Simulation summary

Calculations on tetragonal Ni6IrCu [#141] with r²SCAN yield a net magnetization of 0.57 μB per atom.
With PBE, we obtain for tetragonal Sc2RuIn [#123] a net magnetization of 0.00 μB per atom.
Calculations on trigonal MnNbCl6 [#149] with r2SCAN+U+rVV10 (remark: the magnetic order is undecided) yield a net magnetization of 0.50 μB per atom.
Calculations on tetragonal GdCuSb2 [#129] with r²SCAN yield a net magnetization of 0.00 μB per atom.
Calculations on cubic CsRb3Cl4 [#229] with r2SCAN+rVV10 yield a net magnetization of 0.00 μB per atom.
Calculations on tetragonal NaAlH4 [#82] with PBE yield a net magnetization of 0.00 μB per atom.
Calculations on AuCOCl [Cmcm] with r2SCAN+rVV10 yield a net magnetization of 0.00 μB per atom.
With r²SCAN, we obtain for LiGdTe2 [R-3m] a net magnetization of 0.00 μB per atom.
Calculations on trigonal UW2C2 [#164] with r²SCAN (remark: the magnetic order is undecided) yield a net magnetization of 0.00 μB per atom.
With r²SCAN, we obtain for orthorhombic K4LiTlO4 [#23] a net magnetization of 0.00 μB per atom.
Calculations on hexagonal NaAgCl2 [#186] with r2SCAN+rVV10 yield a net magnetization of 0.00 μB per atom.
Calculations on tetragonal GdZr4N5 [#129] with r²SCAN (remark: the magnetic order is undecided) yield a net magnetization of 0.00 μB per atom.